Computed values

formula	space group	functional	result
Zr2Cu5Al	Pbam	DFT-r2SCAN	mean Zr Bader volume 14.9 Å^3; mean Cu Bader volume 16.0 Å^3; mean Al Bader volume 7.9 Å^3
AgInLaMg	F-43m	DFT-r2SCAN	optical dielectric constant (real part, 633 nm) -7.5; absorptive part ε2 of the complex permittivity for 633 nm light 22
Cl6CrPbTl2	P-1	r²SCAN+U+rVV10	E_above_hull 47 meV/atom; theoretical density 5.21 g/cm³; E_form (SOC) -1.191 eV atom⁻¹
Ag2S	P212121	DFT-r2SCAN	colour parameter L* 66; CIELAB a* -2; b* coordinate in CIELAB colour space -3; chroma in the CIE L*a*b* colour space 4